Simulation summary

Q: What does DFT (LDA) give for Cu3AgZn2Sn2S8 in P1, #1 (remark: doubtful: it includes the strain energy of another functional's geometry)?
A: The formation enthalpy is -0.48 eV per atom.

Q: What does DFT-HSE06 give for ScTi3Ni8 in R3m, #160 (remark: doubtful: it includes the strain energy of another functional's geometry)?
A: The formation enthalpy is -0.27 eV per atom.

Q: What does PET-OMAD-S (machine-learned potential) give for SnSi3C in Cm, #8?
A: The formation enthalpy is 0.33 eV per atom.

Q: What does DFT (LDA) give for Ag2CuSn in Pm, #6 (remark: doubtful: it includes the strain energy of another functional's geometry)?
A: The formation enthalpy is 0.06 eV per atom.

Task: estimate the DFT-r2SCAN result for MgZnGeSi2O8 in Cm.
Answer: formation enthalpy -2.47 eV per atom

Task: estimate the HSE06+D3(BJ) result for a sheet of WMo2S3Te3 in Cm, #8 (1-layer) (remark: doubtful: it includes the strain energy of another functional's geometry).
Answer: formation enthalpy -0.40 eV per atom

Task: estimate the MS0 result for a sheet of VPt2S4Te2 in C2/m, #12 (1-layer) (remark: doubtful: it includes the strain energy of another functional's geometry).
Answer: formation enthalpy -0.42 eV per atom

Task: estimate the DFT-PBEsol result for In2Ga6AsP3Sb4 in Fmm2, #42.
Answer: formation enthalpy -0.17 eV per atom

Q: What does DFT-r2SCAN give for Ga2Se2S3 in Cm, #8?
A: The formation enthalpy is -0.50 eV per atom.

Q: What does DFT-PBEsol give for AgPSe in Pnma?
A: The formation enthalpy is -0.03 eV per atom.

Q: What does DFT-r2SCAN give for Li2Cu6ZrTiTe8 in F-43m, #216?
A: The formation enthalpy is -0.57 eV per atom.

Q: What does DFT-PBEsol give for SrAg4 in I4/mmm, #139?
A: The formation enthalpy is -0.11 eV per atom.